Calculated properties

cubic Ba₈S₇ (space group Fm-3m, no. 225) was studied in DFT-HSE06, where its calculated Eg equals 0.00 eV.
Within DFT-r2SCAN, the (101) orthorhombic TaCoSi surface (space group Pnma, no. 62) (no spin) is found to have a vacuum work function of 4.24 eV.
V14Cd3C7 (space group P-3m1) was studied in DFT-r2SCAN, where its magnetic moment equals 0.00 Bohr magnetons per atom.
tetragonal Hg₇Be₈SnTe₁₆ (space group P-4, no. 81) was studied in r2SCAN+rVV10, where its cell volume per atom equals 28.1 A^3/atom.
Within HISS, monoclinic InAlO₃ (space group C2/c, no. 15) is found to have a HISS-predicted energy gap of 5.13 eV and a calculated smallest vertical gap relative to the band gap Eg, both from HISS of 0.19 eV.
triclinic LiMg₇AlV₆O₁₅ (space group P1, no. 1) was studied in r2SCAN+U, where its bulk modulus B equals 170 GPa.
cubic antiperovskite Ni₃ZnN was studied in DFT-r2SCAN, where its ΔEf equals -0.17 eV per atom.
Within DFT-r2SCAN, rhombohedral CaZrSb₂ (space group R-3m, no. 166) is found to have a ΔEf of -0.99 eV per atom.